- bare TiN(100), reaction C4H9S* → C4H9* + S* at a full inhibitor layer of butanethiol (bound by BuSH → C4H9S* + ½ H2; 5.6 per nm²), 1.78 nm² cell: rev-vdW-DF2//r2SCAN+rVV10 (remark: r2SCAN+rVV10 missed its lab check on layers' densities and losses) activation barrier 2.46 eV
- gaseous TiO⁺, doublet, cation of: titanium monoxide: ωB97X-D3(BJ) d(Ti–O) 1.555 Å
- (001)Si/SiO₂ structure (model no. 2), Si atom (bonded to 3 O at 1.61 to 1.65 Å and 1 Si at 2.49 Å; 1.2 Å from the defect's centre; 5.6 Å into the amorphous SiO2 from the interface) at an O vacancy (charge 0; 5.2 Å into the amorphous SiO2 from the interface) in a stack: PBEsol ΔSCF on HSE06 geometries (remark: atoms' shifts narrowly missed their lab check; one small model of the interface; the frozen core made Si's shifts 12% too large in test molecules; includes this model's interface dipole) Si 2p CLS vs. the average BE inside defect-free Si 3.38 eV, initial-state Si 2p CLS vs. the mean line of the defect-free Si interior 1.50 eV, core-hole relaxation contribution to the Si 2p photoelectron binding-energy shift, with zero at the mean line inside the defect-free silicon 1.88 eV
- gas-phase dissociative electron attachment e⁻ + EtSH → CH3CHSH + H⁻, parent molecule: ethanethiol: PBE0-D3(BJ)//ωB97X-D3(BJ) (remark: not checked against measurements) 0 K thermochemical threshold energy 3.20 eV
- Si₃N₄/GaN (polar faces), N vacancy (charge -1; 1.5 Å into the amorphous Si3N4 from the interface at the Ga face (0001) of GaN; nearest its centre are H at 1.2 Å, Si at 1.5 Å and Si at 1.8 Å) in a stack: PBEsol on HSE06 geometries (remark: atoms' shifts narrowly missed their lab check; one small model of the interface; a bond of the stack has broken) defect-induced Si 2p core-level binding-energy shift without final-state effects, for an individual atom 3.4 Å from the defect centre -0.29 eV, defect-induced N 1s core-level binding-energy shift without final-state effects, for an individual atom 3.6 Å from the defect centre -0.59 eV, defect-induced Ga 2p core-level binding-energy shift without final-state effects, for an individual atom 3.7 Å from the defect centre -0.45 eV
- a-InGaZnO₄ model prepared by cooling at 3 K/ps, Zn atom (bonded to 4 O; to 5 O without the defect; 3.33 Å from the defect) at interstitial H (charge +1; as a hydroxyl; nearest metals Ga at 2.3 Å, Ga at 2.7 Å, In at 2.8 Å, Zn at 2.9 Å and In at 3.0 Å): LAK on r2SCAN geometries (remark: such values missed their lab check; a learned potential made the glass; includes a lasting rearrangement of the glass) nuclear quadrupole coupling constant C_Q of ⁶⁷Zn 24.1 MHz
- Ru(0001) slab with H adatoms in threefold fcc sites at full monolayer coverage, surface Ru atom (bonded to 2 H and 9 Ru; level with the adsorbate-free surface's top heavy atom) beside reacted O3 (split into H2O2 (with H2 from the slab, on Ru) and O (on Ru)), θ = 0.99 nm⁻²: r2SCAN ΔSCF on r2SCAN+rVV10 geometries (remark: other products may be lower) ruthenium 3d5/2 electron binding energy below the Fermi level after calibration against a single experimental peak 279.71 eV, Ru 3d5/2 core-level shift with respect to the substrate line -0.28 eV, Ru 3d5/2 initial-state shift vs. the substrate line -0.23 eV, final-state contribution to the Ru 3d5/2 core-level shift relative to the substrate peak -0.05 eV
- Cu3Al (space group Pmmn), antisite disorder, long-range order parameter 0.00, where 1 is ordered and 0 random, atoms at rest, averaged over directions: LDA + Kubo-Greenwood on PBEsol geometries (remark: not checked against measurements; over 15% unsure, as the sampled cells differ) residual resistivity ρ0 23.2 μΩ cm
- Sn-doped polar orthorhombic HfO₂ (Pca2₁) with Sn on 12.5% of cation sites, mechanically free, single Hf₂₈Sn₄O₆₄ SQS, monodomain, long axis as 1, polarization as 3, sign of P taken from the fluorite reference: HSE06 (remark: not checked against measurements) piezoelectric tensor component e33 -2.26 C/m2, piezoelectric tensor component e31 -3.74 C/m2, piezoelectric tensor component e32 -2.02 C/m2, piezoelectric tensor component e15 -0.59 C/m2, piezoelectric tensor component e24 0.33 C/m2
- SiH2(NHtBu)2 adsorbed on amorphous Al2O3 with 7.2 OH per nm², coverage 0.45 per nm², intact: r2SCAN+rVV10 (remark: one small patch, and a learned potential made the glass; the surface is metastable, as it has a lower form) length of the shortest O-H···N H-bond, measured from the surface H atom to the acceptor 1.70 Å, largest adsorption-induced change in Si-N bond length 0.034 Å, largest adsorption-induced change in C-N bond length 0.029 Å, largest adsorption-induced change in N-H bond length 0.015 Å
- bridged organosilica glass (SiCOH) with 25% CH₂ and 75% O bridges (simulated as Si₃₂C₁₆O₄₈H₃₂), reaction Si-O + HBr → Si-Br + H-O of one molecule with one Si-O bond, one bond chosen as representative, 1.62 Å long, coordination 4 O at the attacked Si and 2 Si at the leaving O, angle at that O 144°: PBE0-D3(BJ) on r2SCAN+rVV10 geometries (remark: the glass is a bond-switching model) computed Γ-point band gap of the cell before the molecule is introduced 7.01 eV, computed Γ-point band gap of the supercell in the pre-reaction complex 6.94 eV
- gaseous RuCl2Br2, name: dibromodichlororuthenium: ωB97M-V//ωB97X-D3(BJ) spin multiplicity of the ground state 1